Calculated properties

formula & system & functional & remark & result \\
\hline
freestanding (111)-oriented Hf$_{0.5}$Zr$_{0.5}$O$_2$ thin film 8 cation layers thick, cut from the ferroelectric orthorhombic Pca2_1 phase & polar c axis, layer-by-layer Hf/Zr ordering, 4 adsorbed H$_2$O per face per 45 Å² surface unit cell & PBEsol on r²SCAN+rVV10 geometries & not checked against measurements; some molecules are loosely bound and turn easily; sensitive to the arrangement of H & difference in vacuum energy level, positively poled face minus negatively poled face -4.03 eV \\
a free-standing (111) film of 4 cation layers cut from polar orthorhombic (Pca21) ZrO2 & polar axis c, with 4 H2O taken up on each face and 1 × (H⁺ taken off on the positive face and H⁺ added on the negative face) per 46 Å² cell & r²SCAN+rVV10 & not checked against measurements; some molecules are loosely bound and turn easily; sensitive to the arrangement of H & difference in vacuum energy level, positively poled face minus negatively poled face 0.79 eV; ionisation potential shift relative to the clean slab (measured from the bulk valence band maximum, averaged over the two faces) -1.55 eV \\
a free-standing (111) film of 5 cation layers cut from cubic P-43m HfO2 & at -6% biaxial strain, bare, held to its symmetry & LDA on r²SCAN+rVV10 geometries & not checked against measurements; keeps its phase only while its symmetry is held & difference in vacuum energy level, positively poled face minus negatively poled face -0.30 eV \\
substrate-free film of 6 cation layers cut parallel to (0001) from a wurtzite-type ZnO crystal (P63mc) & 2×2 lateral supercell (A = 36 Å²), F⁻ anions added on the positive polar face and H⁺ cations on the negative one, 2 per face & LDA on r²SCAN+rVV10 geometries & not checked against measurements; sensitive to the arrangement of H & difference in vacuum energy level, positively poled face minus negatively poled face 2.19 eV \\
a free-standing (0001) film of 6 cation layers cut from wurtzite (P63mc) AlN & 2×2 cell, with 4 × (Cl⁻ added on the positive face and H⁺ added on the negative face) per 33 Å² cell & r²SCAN on r²SCAN+rVV10 geometries & not checked against measurements; unsure, as the film's gap is nearly or fully closed in r2SCAN+rVV10; sensitive to the arrangement of H & difference in vacuum energy level, positively poled face minus negatively poled face 5.03 eV \\
substrate-free film of 10 cation layers cut parallel to (0001) from a wurtzite-type GaN crystal (P63mc) & adsorption of OH⁻ at the positive polar face and H⁺ at the opposite face, each at an areal density of 3 per 35 Å², 2×2 cell & r²SCAN+rVV10 & not checked against measurements; sensitive to the arrangement of H & difference in vacuum energy level, positively poled face minus negatively poled face 3.08 eV \\